Simulation summary

| Formula | Functional | Remark | Inverse interface capacitance 1/C_i (ions frozen) [m²/F] | Interface contribution to EOT (frozen ions) [angstrom] |
|---|---|---|---|---|
| monoclinic Al2O3(100) on top of Ta(110) | r2SCAN+rVV10 | an idealized interface; this method failed its lab check | -1.0 | -0.3 |
| cubic ZrO2(111) (distorted by relaxation) on top of Ir(111) | r2SCAN+rVV10 | an idealized interface; this method failed its lab check | -0.1 | 0.0 |
| ferroelectric orthorhombic HfO2(100) on top of Ta(100) | r2SCAN+rVV10 | an idealized interface; this method failed its lab check | -1.6 | -0.6 |
| Pca21 ZrO2(100) on Im-3m Mo(100) | r2SCAN+rVV10 | an idealized interface; this method failed its lab check | -1.5 | -0.5 |
| cubic LaAlO3(110) on top of TiAl(110) | r2SCAN+rVV10 | an idealized interface; this method failed its lab check | -0.7 | -0.2 |
| YScO3(100) on top of RuO2(100) | r2SCAN+rVV10 | an idealized interface; this method failed its lab check | 0.8 | 0.3 |
| P4/nmm LaOF(001) on P-6m2 WC(10-10) | r2SCAN+rVV10 | an idealized interface; this method failed its lab check | 0.3 | 0.1 |
| LaLuO3(100) on top of WN(10-12) | r2SCAN+rVV10 | an idealized interface; this method failed its lab check | -0.5 | -0.2 |
| MgF2(100) on top of hexagonal Co(10-11) | r2SCAN+rVV10 | an idealized interface; this method failed its lab check | 1.4 | 0.5 |
| AlN(10-10) on top of δ-NbN(100) | r2SCAN+rVV10 | an idealized interface; this method failed its lab check | -1.1 | -0.4 |
| Pnma LaLuO3(100) on monolayer WSe2 | r2SCAN+rVV10 | an idealized interface; this method failed its lab check | 6.9 | 2.4 |
| Fm-3m MgO(100) on Fm-3m Rh(100) | r2SCAN+rVV10 | an idealized interface; this method failed its lab check | -1.7 | -0.6 |
| SiO2(101) (P4_12_12) on top of TiAl(101) | r2SCAN+rVV10 | an idealized interface; this method failed its lab check | -1.8 | -0.6 |
| MgAl2O4(100) on top of Rh(100) | r2SCAN+rVV10 | an idealized interface; this method failed its lab check | 0.5 | 0.2 |
| SrF2(110) on top of Al(110) | r2SCAN+rVV10 | an idealized interface; this method failed its lab check | 1.3 | 0.5 |
| rhombohedral LaAlO3(10-14) (distorted by relaxation) on top of Mo(110) | r2SCAN+rVV10 | an idealized interface; this method failed its lab check | -1.3 | -0.4 |
| I-42m Zr3GeO8(101) on P-6m2 WC(11-20) | r2SCAN+rVV10 | an idealized interface; this method failed its lab check | -1.1 | -0.4 |
| La2Hf2O7(110) on top of bcc W(110) | r2SCAN+rVV10 | an idealized interface; this method failed its lab check | 4.4 | 1.5 |
| BaF2(111) on top of ML WSe2 | r2SCAN+rVV10 | an idealized interface; this method failed its lab check | 9.0 | 3.1 |
| Ca(OH)2(0001) on top of Ru(0001) | r2SCAN+rVV10 | an idealized interface; this method failed its lab check | -1.1 | -0.4 |
| P31c Si3N4(10-10) on Im-3m Mo(110) | r2SCAN+rVV10 | an idealized interface; this method failed its lab check | -1.5 | -0.5 |
| BaF2(110) on top of TiN(100) | r2SCAN+rVV10 | an idealized interface; this method failed its lab check | 3.6 | 1.3 |
| trigonal GeO2(10-10) on top of Ru(10-11) | r2SCAN+rVV10 | an idealized interface; this method failed its lab check | -2.3 | -0.8 |
| BaF2(111) on top of Mo2N(100) | r2SCAN+rVV10 | an idealized interface; this method failed its lab check | -0.8 | -0.3 |
| BeO(10-10) on top of Ru(10-10) | r2SCAN+rVV10 | an idealized interface; this method failed its lab check | -0.1 | 0.0 |
| hexagonal BN(0001) on top of Pt(111) | r2SCAN+rVV10 | an idealized interface; this method failed its lab check | -0.2 | -0.1 |
| I41/amd HfSiO4(110) on Pm-3m RuAl(100) | r2SCAN+rVV10 | an idealized interface; this method failed its lab check | -0.2 | -0.1 |
| SrHfO3(010) on top of Cu(100) | r2SCAN+rVV10 | an idealized interface; this method failed its lab check | -1.0 | -0.4 |
| LaOBr(001) on top of IrO2(110) | r2SCAN+rVV10 | an idealized interface; this method failed its lab check | 3.8 | 1.3 |
| LaScO3(100) on top of SrRuO3(100) | r2SCAN+rVV10 | an idealized interface; this method failed its lab check | 2.0 | 0.7 |
| monoclinic Al2O3(100) on top of WC(10-10) | r2SCAN+rVV10 | an idealized interface; this method failed its lab check | -0.4 | -0.1 |
| Pnma SrHfO3(010) on Pnma SrRuO3(010) | r2SCAN+rVV10 | an idealized interface; this method failed its lab check | -0.2 | -0.1 |